{"formula": "alpha-FeSi2", "case": "iron-site antimony (Sb_Fe), 1 out of 8", "xc": "OFR2", "remark": "doubtful: it includes the strain energy of another functional's geometry", "energy of substitution [eV]": 6.97}
{"formula": "Cs2BaI4", "sg": "C2/m", "case": "(010) surface, 12.7 Å film", "xc": "r2SCAN+D4", "valence band maximum below the vacuum level [eV]": 5.62}